Calculated properties

| Compound | Space group | System | Functional | Remark | Result | observed |
|---|---|---|---|---|---|---|
| ordered Sc0.25Al0.75N | P3m1, No. 156 | (0001) in-plane biaxial strain of -0.5% | r2SCAN+rVV10 | - | V/N 11 Å3/atom | - |
| zinc germanium diarsenide | R3m, No. 160 | at the lattice parameters of ZnSnAs2 | DFT (PBEsol) | doubtful | ħω_p (directional average) 2.082 eV; ab-plane unscreened plasma frequency 2.197 eV | - |
| ordered Zn0.5Cd0.5O | P4/mmm, No. 123 | under uniaxial strain of +3.6% in the [001] direction | HSE06 hybrid DFT | - | E_strained − E_unstrained 5.639 meV/atom; axial stress under uniaxial loading (tensile positive) 4.140 GPa | - |
| ordered ZnS0.25Se0.75 | P3m1, No. 156 | - | MS-PBEl | doubtful: it includes the strain energy of another functional's geometry | E_form -0.7 eV/atom | - |
| magnesium fluorotitanate | Fm-3m, No. 225 | - | r2SCAN meta-GGA | - | lattice parameter a 7.688 angstrom; calculated density 2.722 g/cm3; mean nearest-neighbor separation 1.881 angstrom | - |
| B2 TiRu | Pm-3m | +6.75% shear strain between [001] and [110] | PBEsol+DMFT | - | calculated bandgap energy 0.0 eV | unstrained TiRu (B2, Pm-3m): band gap 0 eV (a metal, no gap) |
| ordered HgS0.125Se0.875 | P3m1, No. 156 | - | PET-OMAD-S (machine-learned potential) | - | incompressibility 50 GPa | - |
| H2GaCl5 | P1, No. 1 | - | r2SCAN+D3(BJ)-ATM | doubtful | directional harmonic mean hole mass ⟨1/m_h*⟩⁻¹ 2.576 m_0 | - |
| LaZn | R-3m, No. 166 | - | r2SCAN meta-GGA | - | DOS within ~0.4 eV of E_F 0.930 states/eV per atom | - |
| HfSeH2 | R3m | - | PET-OMAD-S (machine-learned potential) | without LO-TO splitting | top zone-centre optical mode 1394 cm-1 | - |
| BaAl2Si2 | P-3m1, No. 164 | - | HSE06 hybrid DFT | - | DOS within ~0.2 eV of E_F 0.066 states/eV per atom | - |
| In4BP5 | I-4m2, No. 119 | - | DFT (PBEsol) | without LO-TO splitting | top zone-centre optical mode 563 cm-1 | - |
| VZn2Al | P4/mmm, No. 123 | - | PET-OMAD-S (machine-learned potential) | without LO-TO splitting | top zone-centre optical mode 338 cm-1 | - |
| Ag3AuInSn | P3m1 | on the lattice of Pd3AuInSn | N12 | - | DOS within ~0.2 eV of E_F 0.303 states/eV per atom | - |
| Ti2TaAlC2 | P3m1, No. 156 | - | r2SCAN meta-GGA | - | E_form -0.9 eV/atom | - |
| Cu2Te2Se | C2/m, No. 12 | at the lattice parameters of Ag2Te2Se | PET-MAD-S 1.6 (machine-learned potential) | without LO-TO splitting | top zone-centre optical mode 116 cm-1 | - |